First-principles data

optB88-vdW//rev-vdW-DF2 predicts that the reaction CH4* → CH3* + H* on Ni-terminated δ-Ni2Si(100) (axes b < a < c) precovered with 7.6 CH3 per nm² (surface cell area 1.05 nm²) (remark: not checked against measurements; the layer rearranges into a higher form than its reference, and a lower one may exist; the search may have missed a lower arrangement of the layer) has a reaction energy (each species adsorbed separately) of 1.68 eV. G₀W₀@r²SCAN + r²SCAN relaxation energies predicts that the Ti interstitial (Ti_i) in Al7BN8 (Cm) (ordered phase of the alloy) (remark: a lower state may be missing; the guest may have taken a host atom's site; less sure for a partly filled d or f shell; a charge may not be stable; the host's gap may be too narrow; not converged with the cell's size; not checked against measurements) has a transition level above valence band (+2/+1) of 3.40 eV. PBEsol on r²SCAN geometries predicts that Ag_i in amorphous W2N (inserted into the largest voids, then relaxed, average over sites) (remark: the same calculation in r2SCAN missed its lab check; a learned potential made the glass; other atoms move most in some hops; the glass settled further at some sites; an estimate, as the glass settled further at some sites; single hops understate the barrier to diffusion) has a solution energy at the easiest hop's saddle (against bulk Ag) of 3.02 eV. DFT-PBEsol predicts that perovskite SrHfO3 with 2 Sn for Hf in 8 formula units (one quasi-random cell, stress-free, space group P21/m, pseudocubic axes a ≤ b ≤ c, single domain at 0 K and fixed strain) (remark: the same calculation in r2SCAN+rVV10 missed its lab check) has a mean static permittivity of 25.4, a static permittivity along a of 27.2, a static permittivity along b of 24.6 and a static permittivity along c of 24.5. r²SCAN ΔSCF on r²SCAN+rVV10 geometries gives a C atom (in a molecule with no bond to the surface; bonded to 3 H and C; one of 2 alike) of intact adsorbed SiH3(NEt2) on α-cristobalite SiO2(101) with 4.9 Q³ silanols/nm² (areal coverage of 0.61 per square nanometer) (remark: its lab check passed, but had no case like this) a core-level C 1s binding energy (from the vacuum level of the adsorbate-free surface, calibrated to one measured line) of 290.38 eV. HSE06 on r²SCAN geometries gives Ni_i in amorphous Hf2Si2O5N2 (mean over the most stable site of each cell) (remark: not checked against measurements; a learned potential made the glass; charge or spin leaves the guest in some cells) a transition level above valence band (+3/+2) of 0.12 eV. RPBE//rev-vdW-DF2 gives O elimination from adsorbed MoO2(acac)2, giving MoO(acac)2* and O*, on Mo(110) at an B precoverage of 24.0 nm⁻² (1.75 nm² cell, acac: acetylacetonate) (remark: the barrier may be too high, as the path starts above the reactants' lowest state; the search may have missed a lower arrangement of the layer; it binds differently on the clean surface) an energy of the transition state less that on the clean surface, both relative to the gas of 2.59 eV. r²SCAN on HSE06 geometries gives C on Si's site next to Ga on Si's site in 4H-SiC (P63mc) (4H polytype, charge 0, spin 1/2, on the hexagonal site of Si and the quasi-cubic site of Si, about Cs symmetry, nucleus: C with 4 Si at 1.89 Å, 6.3 Å from the atom with the most spin, mean of 2 alike) a net spin on the atom (in its Voronoi cell) of 0.029 electrons.